{"formula": "InGaZnO4 (amorphous, quench rate = 3 K/ps)", "case": "O atom (bonded to 2 Ga and 1 Zn; 3.74 Å from the defect) at an O vacancy holding two H (charge 0; as two H on metals; the missing O was bonded to 1 In, 1 Ga and 1 Zn; nearest metals Zn at 2.1 Å, In at 2.1 Å, Zn at 2.7 Å, Ga at 3.0 Å and Ga at 3.1 Å)", "xc": "HSE06 on r²SCAN geometries", "remark": "such values missed their lab check; a learned potential made the glass", "¹⁷O C_Q [MHz]": 4.74}
{"formula": "amorphous In-Ga-Zn oxide (In:Ga:Zn = 4:1:1)", "case": "O atom (bonded to 2 In, 1 Ga and 1 Zn; 3.93 Å from the defect) at an O vacancy holding two H (charge 0; as two H on metals; the missing O was bonded to 3 In and 1 Zn; nearest metals In at 2.1 Å, In at 2.1 Å, In at 2.1 Å, In at 3.3 Å and In at 3.8 Å)", "xc": "LAK on r²SCAN geometries", "remark": "such values missed their lab check; a learned potential made the glass; includes a lasting rearrangement of the glass", "¹⁷O C_Q [MHz]": 2.11}
{"formula": "amorphous indium gallium zinc oxide with an atomic ratio of In:Ga:Zn = 2:1:1", "case": "O atom (bonded to 3 In and 1 Zn; to 3 In without the defect; 3.58 Å from the defect) at an O vacancy (charge 0; the missing O was bonded to 3 In and 1 Ga; nearest metals In at 1.5 Å, In at 1.9 Å, Ga at 2.4 Å, In at 2.8 Å and Zn at 3.2 Å)", "xc": "DFT-r2SCAN", "remark": "such values missed their lab check; a learned potential made the glass; includes a lasting rearrangement of the glass", "¹⁷O C_Q [MHz]": 2.95, "η (EFG)": 0.79}
{"formula": "amorphous In-Ga-Zn oxide (In:Ga:Zn = 1:2:1)", "case": "O atom (bonded to 1 In and 2 Ga; 2.44 Å from the defect) at interstitial H (charge +1; as a hydroxyl; nearest metals Zn at 2.4 Å, Ga at 2.4 Å, In at 2.4 Å, Ga at 2.8 Å and In at 2.8 Å)", "xc": "HSE06 on r²SCAN geometries", "remark": "such values missed their lab check; a learned potential made the glass", "¹⁷O C_Q [MHz]": 6.41}